First-principles data

formula  symmetry  system  functional  remark  result
amorphous SiO2 with 4.1 OH per nm²  -  band of the Si-O stretch of OH bonded to Si (the higher in wavenumber of 2 such; 2 modes per cell) at the reacting site before the step O-H* + O-Hf(C5H5)(NMe2)2* → (O)2Hf(C5H5)(NMe2)* + HNMe2 (earlier: HfCp(NMe2)3 binds at O-H and loses NMe2 as HNMe2), 1.5 nm² cell  rev-vdW-DF2  such values missed their lab check in r2SCAN+rVV10; one small patch, and a learned potential made the glass  harmonic vibrational frequency (intensity-weighted average) 974 cm-1
amorphous InGaZnO4 with 6.9 OH per nm²  -  band of the antisymmetric deformation of CH3 bonded to C (4 modes per cell) at the reacting site after the step O-AlMe(OiPr)* + H2O → O-Al(OH)(OiPr)* + CH4 (earlier: AlMe2(OiPr) monomer binds at O-H and loses Me as CH4), 1.2 nm² cell  r2SCAN+rVV10  such values missed their lab check in r2SCAN+rVV10; one small patch, and a learned potential made the glass; the product may have lower forms  harmonic vibrational frequency (intensity-weighted average) 1488 cm-1; harmonic frequency with H replaced by D 1071 cm-1
2H-MoS$_2$  P6$_3$/mmc, no. 194  $\mathrm{O_{S}}$–$\mathrm{F_{S}}$, 2H polytype, at the measured lattice, charge -1, Cs symmetry, local vibrational mode: the 3rd highest of 4  RPBE  may lie within the host's longitudinal optical band  wave number within the harmonic approximation 475 cm-1
C  Fd-3m  Sn on C's site next to interstitial C, charge -2, Cs symmetry, local vibrational mode: the 3rd highest of 6 found about its light atoms, mostly of atoms other than the defect's C  RPBE at r2SCAN's lattice  the defect has a further local mode, which wasn't calculated  wave number within the harmonic approximation 1498 cm-1
clean Ir(111)  -  band of the Si-H stretch of SiH bonded to three Ir (one mode per cell) at the reacting site after the step SiH3* → SiH2* + H* (earlier: SiH4 dissociates at its bond to H), 1.0 nm² supercell  r2SCAN+rVV10  such values missed their lab check in r2SCAN+rVV10; one H had left the Si atom beforehand, which the equation doesn't show; the product may have lower forms  wave number (harmonic) 2222 cm-1; anharmonic wavenumber ν̃_anh (Morse approximation) 2140 cm-1; harmonic frequency with H replaced by D 1602 cm-1
Ge  -  $\mathrm{O_{i}}$–$\mathrm{F_{i}}$, at the measured lattice, charge +1, Cs symmetry, local vibrational mode: the highest of 4, an asymmetric Ge-O-Ge stretch  HSE  -  harmonic vibrational frequency (64-site supercell, single k-point) 782 cm-1
hexagonal La$_2$O$_3$  -  $\mathrm{Zr_{La}}$–$\mathrm{N_{O}}$, charge 0, at a 4-fold site of O, C3v symmetry, local vibrational mode: the 2nd highest of 2, mostly of atoms other than the defect's N  RPBE at r2SCAN's lattice  its lab check passed, but had no case like this; may lie within the host's longitudinal optical band  wave number within the harmonic approximation 552 cm-1
4H-SiC  P6$_3$mc, no. 186  Si-site vanadium complexed with Si-site Mg, 4H polytype, charge -2, C1 symmetry, local vibrational mode: the 3rd highest of 4, mostly of atoms other than the defect's Mg, in a phonon gap  r²SCAN  its lab check passed, but had no case like this  wave number within the harmonic approximation 700 cm-1; harmonic vibrational wavenumber after ²⁴Mg → ²⁶Mg substitution of the defect Mg atom 698 cm-1
2H-WSe2  P63/mmc  Mo on W's site next to P on Se's site, 2H polytype, at the measured lattice, charge -1, Cs symmetry, local vibrational mode: the highest of 4  GGA-PBEsol  -  wave number within the harmonic approximation 379 cm-1
GaAs  -  $\mathrm{S_{As}}$–$\mathrm{Be_{Ga}}$, charge 0, C3v symmetry, local vibrational mode: the highest of 2, 2-fold degenerate  PBEsol at r2SCAN's lattice  -  harmonic vibrational frequency (64-site supercell, single k-point) 476 cm-1
(10$\bar{1}$0) surface of β-Si$_3$N$_4$ bearing 4.5 NH$_2$ and 4.5 NH per square nanometer  -  band of the antisymmetric N-H stretch of hydrogen-bonded NH2 bonded to Si (one mode per cell) at the reacting site after the step N-H* + SiMe3(NMe2) → N-SiMe3* + HNMe2, 1.3 nm² supercell  HSE06-D3(BJ)  such values missed their lab check in r2SCAN+rVV10; the product may have lower forms  wave number (harmonic) 3602 cm-1
β-Ga$_2$O$_3$  -  $\mathrm{F_{O}}$–$\mathrm{Be_{Ga}}$, charge 0, at a 4-fold site of Ga and a 3-fold site of O, Cs symmetry, local vibrational mode: the 2nd highest of 2  RPBE at r2SCAN's lattice  its lab check passed, but had no case like this; may lie within the host's longitudinal optical band  wave number within the harmonic approximation 818 cm-1
otherwise H-covered Si(110)  -  band of the Si-Cl stretch of Cl bonded to Si (mixed with the motion of the slab's own bonds; one mode per cell) at the reacting site after the step SiCl4(g) → SiCl3* + Cl* (at two bonded surface atoms (bare Si and bare Si)), 1.3 nm² cell  GGA-PBEsol  the product may have lower forms  wave number (harmonic) 502 cm-1
amorphous HfO2 with 6.7 OH per nm²  -  band of the umbrella of CH3 bonded to Si (3 modes per cell) at the reacting site after the step O-H* + SiMe3(NMe2) → O-SiMe3* + HNMe2, 1.2 nm² cell  r2SCAN+rVV10  such values missed their lab check in r2SCAN+rVV10; one small patch, and a learned potential made the glass; the product may have lower forms  harmonic vibrational frequency (intensity-weighted average) 1259 cm-1; harmonic frequency with H replaced by D 1001 cm-1
cubic Sc$_2$O$_3$  Ia$\bar{3}$, no. 206  $\mathrm{H_{i}}$–$\mathrm{V_{Sc}}$, charge -2, C1 symmetry, local vibrational mode: the 3rd highest of 3, a bend or wag of H across its bond to O  RPBE at r2SCAN's lattice  -  wave number within the harmonic approximation 770 cm-1
OH-terminated α-Al$_2$O$_3$(1$\bar{1}$02) with 4.1 terminal OH nm⁻² and 4.1 bridging OH nm⁻²  -  band of the O-H stretch of OH bonded to Al (one mode per cell) at the reacting site after the step O-H* + HfCl4 → O-HfCl3* + HCl, 1.2 nm² supercell  rev-vdW-DF2  such values missed their lab check in r2SCAN+rVV10; the product may have lower forms  wave number (harmonic) 3739 cm-1